Simulation summary

Within PBEsol, a Ni_Au center in AuCa₂Sr (P4/mmm) (1 out of 8) is found to have an electronic density of states near the Fermi level (within about 0.4 eV) of 0.878 states/eV per atom.

Ag₂BiSbSe₄ (Imma) was studied in r2SCAN, where its cell parameter a equals 8.200 Å, its b equals 8.252 Å and its c lattice constant equals 11.55 Å.

a NiY₂Zn(110) slab (P4/mmm) (12.1 Å thick film) was studied in r2SCAN, where its mean nearest-neighbour distance equals 2.841 Å, its slab thickness between the outermost nuclei equals 9.820 Å and its shortest interatomic distance equals 2.683 Å.

Within SevenNet-l3i5+D3(BJ) (machine-learned potential), NaLi3C2O6 (P-3m1) is found to have a frequency of the highest optical mode at Γ in the computed cell of 1451 cm^-1.

CoFe₂Ge (P4/mmm) was studied in PBEsol+DMFT, where its maximum PM-phase persistent d-shell moment equals 1.698 μB and its maximum instantaneous local moment of a d shell equals 2.259 μB.

Al₂As₂GaP (Imm2) was studied in HSE06@PBE, where its calculated VBM–CBM gap equals 2.12 eV.

The (100) surface of SrAgZn2In (Imm2) (6.5 Å film) was studied in HSE06, where its electronic density of states near the Fermi level (within about 0.2 eV) equals 0.422 states/eV per atom.

A V_C× center (site 3 of 3) in C₅OTi₆ (C2/m) (36-atom supercell) was studied in PBEsol, where its electronic density of states near the Fermi level (within about 0.4 eV) equals 0.272 states/eV per atom.